At the HSE06 + spin-orbit coupling level, monoclinic Cu2S3Sr2 (C2/m) shows a undoped Seebeck coefficient (best conducting, 900 K) of -64 μV/K and a undoped Seebeck coefficient (third, 900 K) of -109 μV/K.
According to r2SCAN with HSE06 band edges, a Sb-for-Ge substitution (Sb(Ge)) in monoclinic Ge4Lu6O17 (P2/c) (site 4g at 0.28 0.08 0.23, in the growth that favours it most) has a formation energy with Fermi level at valence band top (charge +1) of -1.44 eV, a formation energy with Fermi level at valence band top (charge 0) of 2.12 eV and a formation energy with Fermi level at valence band top (charge -1) of 5.46 eV.
According to DFT-r2SCAN, gold-197 Mössbauer spectra of rhombohedral AuPdSr6 (R-3) has a quadrupole splitting (Au) of 0.36 mm/s, a field gradient Vzz (Au) of 3.36 ×10²¹ V/m² and a field gradient's asymmetry (Au) of 0.00.
According to DFT-r2SCAN, orthorhombic Ni2PtTi (Cmcm) has a field gradient Vzz (Pt) of 14.0 ×10²¹ V/m² and a field gradient's asymmetry (Pt) of 0.28.
At the r2SCAN with HSE06 band edges level, Eu on Tm's site in Ba2TmNbO6 (Fm-3m) (in the growth that favours it most) shows a formation energy with Fermi level in mid gap of 0.15 eV.
According to DFT-r2SCAN, tetragonal Ge2Ni2Tm (I4/mmm) has a lowest plasmon of 16.49 eV and a plasmonic quality −ε1/ε2 at 633 nm of 0.09.
According to r2SCAN + spin-orbit coupling, tetragonal MnSe4SnTl2 (I-42m) has an orbital moments (spins along a, Mn) of 0.015 μB and an orbital moments (spins along [0 1 −0.12], Mn) of 0.015 μB.
According to DFT-r2SCAN, iridium-193 Mössbauer spectra of trigonal IrO6ScSr (P312) has a quadrupole splitting (Ir) of 0.34 mm/s, a field gradient Vzz (Ir) of 2.22 ×10²¹ V/m² and a field gradient's asymmetry (Ir) of 0.00.
According to r2SCAN + spin-orbit coupling, MnFe2Co (I4/mmm) has an orbital moments (spins along c, Mn) of 0.015 μB, an orbital moments (spins along c, Fe) of 0.053 μB, an orbital moments (spins along a, Mn) of 0.013 μB and an orbital moments (spins along a, Fe) of 0.048 μB.
At the r2SCAN + spin-orbit coupling level, holes in rhombohedral As8Te9 (R-3m) (remark: The undoped crystal's own electrons and holes change the coefficient by 10 μV/K or more up to 10¹⁹ per cm³ at 300 K, up to 10²⁰ at 600 K and up to 10²⁰ at 900 K, and the second set's often at heavier doping and lower temperature too. Those values, of which some even have their sign reversed, hang on the overlap, and on giving electrons and holes the same relaxation time. r2SCAN can close a real gap. HSE06 gives these bands no gap) shows a Seebeck coefficient at 600 K (doping 1e+18 per cm³) of -18 μV/K and a Seebeck coefficient at 600 K (doping 1e+19 per cm³) of -7 μV/K.
At the DFT-r2SCAN level, triclinic O12Sr4TiZr3 (P-1) (at 300 K) shows a frequency below which heat is carried (50%) of 131 cm-1 and a frequency below which heat is carried (90%) of 345 cm-1.
At the DFT-r2SCAN level, Sr5In2As (I4/mcm) shows a resistivity times mean free path along worst axis of 309 ×10⁻¹⁶ Ω m².
At the r2SCAN with HSE06 band edges level, a Mn-for-Zn substitution (Mn(Zn)) in orthorhombic N4WZn3 (Pmn21) (site 4b at 0.25 0.33 0.5, in equilibrium with the phases into which the crystal would decompose) shows a formation energy with Fermi level in mid gap of 0.34 eV.
According to DFT-r2SCAN, tetragonal As2BaNiRu (I-4m2) has a Curie temperature of 73 K, a mean field temperature of 93 K, a Curie Weiss temperature of 93 K, a spin wave stiffness of 391 meV Å² and an exchange stiffness of 0.80 pJ/m.
According to DFT-r2SCAN, tetragonal Au4BaIn2 (I4/mmm) has a quadrupole coupling size (Au) of 93.9 MHz and a highest NQR line (Au) of 53.1 MHz.
At the r2SCAN with HSE06 band edges level, W on the Tb site (W(Tb)) in hexagonal BO9Tb3W (P63) (in the growth that favours it most) shows a formation energy with Fermi level in mid gap of -0.65 eV.
At the r2SCAN+rVV10 level, the 197Au Mössbauer spectrum of CsCeAuSe3 (Cmcm) shows a quadrupole splitting (Au) of -0.99 mm/s, a field gradient Vzz (Au) of -9.33 ×10²¹ V/m² and a field gradient's asymmetry (Au) of 0.02.
According to DFT-r2SCAN, tetragonal Ba3Zn (P4/mmm) has a net magnetic moment of 0.00 μB per atom.
According to DFT-r2SCAN, orthorhombic O9P3Y (C2221) (at 300 K) has a frequency below which heat is carried in 100 nm grains (50%) of 74 cm-1 and a frequency below which heat is carried in 100 nm grains (90%) of 331 cm-1.
At the r2SCAN shifted to the HSE06 gap level, Ag2ClF2 (Fddd) shows a direct absorption at 589 nm of 35 per μm.
According to HSE06 + spin-orbit coupling, holes in orthorhombic Ge2LaLi (Pnma) has a Seebeck coefficient at 900 K (doping 1e+20 per cm³) of 0 μV/K and a Seebeck coefficient at 900 K (doping 1e+21 per cm³) of 1 μV/K.
At the r2SCAN + spin-orbit coupling level, CuNiSnS4 (Imma) shows an orbital moments (spins along c, Cu) of 0.014 μB, an orbital moments (spins along c, Ni) of 0.061 μB and an orbital moments (spins along b, Cu) of 0.014 μB.
According to r2SCAN + spin-orbit coupling, tetragonal CoGa2MnPt2Ti2 (P-4m2) has a magnetic anisotropy constant of -1.19 MJ/m³ and a magnetic anisotropy energy of -0.43 meV per magnetic atom.
According to HSE06 + spin-orbit coupling, holes in LiBiF6 (R-3) (remark: The holes are so heavy that they may hop rather than move in bands, which the calculation assumes) has a Seebeck coefficient at 600 K (doping 1e+18 per cm³) of 912 μV/K, a Seebeck coefficient at 600 K (doping 1e+19 per cm³) of 713 μV/K, a Seebeck coefficient at 600 K (doping 1e+20 per cm³) of 515 μV/K and a Seebeck coefficient at 600 K (doping 1e+21 per cm³) of 316 μV/K.
According to r2SCAN+rVV10, monolayer GeSe on W(100) (remark: the sheet didn't stay whole) has a spacing of 1.375 Å.
According to r2SCAN + spin-orbit coupling, orthorhombic Ni2Pt5Zn (Pbam) has a magnetic anisotropy constant of 0.70 MJ/m³, a magnetic anisotropy energy of 0.24 meV per magnetic atom, a magnetic anisotropy field of 5.8 T, a magnetic hardness parameter of 3.10 and a bound on the energy product of 18 kJ/m³.
According to r2SCAN + spin-orbit coupling, tetragonal Mn3Si4 (I4/mmm) has a magnetic anisotropy constant of 0.081 MJ/m³ and a magnetic anisotropy energy of 0.039 meV per magnetic atom.
At the DFT-r2SCAN level, Np3O8 (Cmmm) shows a volume of 15.0 Å³ per atom.
According to r2SCAN + spin-orbit coupling, tetragonal Ca4In2N (I41/amd) (remark: The undoped crystal's own electrons and holes change the coefficient by 10 μV/K or more up to 10²⁰ per cm³ at 300 K, up to 10²¹ at 600 K and up to 10²¹ at 900 K, and the second set's often at heavier doping and lower temperature too. Those values hang on the overlap, and on giving electrons and holes the same relaxation time. r2SCAN can close a real gap. HSE06 gives these bands no gap) has a undoped Seebeck coefficient with scattering by density of states (600 K) of -9 μV/K and a undoped Seebeck coefficient with scattering by density of states (900 K) of -8 μV/K.
At the r2SCAN+U shifted to the HSE06 gap level, monoclinic BaFe4O7Y (C2) shows a direct absorption at 589 nm of 4.6 per μm.
At the r2SCAN+U+rVV10 level, orthorhombic Br2Cl2K2Ni (Fmmm) shows an electrons per atom (filled shells, Cl 3p) of 5.7 and a band centre from the valence band top (filled shells, Cl 3p) of -2.20 eV.
At the r2SCAN + spin-orbit coupling level, orthorhombic CoFe5Ti6 (Cmmm) shows a magnetic anisotropy constant of 0.012 MJ/m³ and a magnetic anisotropy energy of 0.0030 meV per magnetic atom.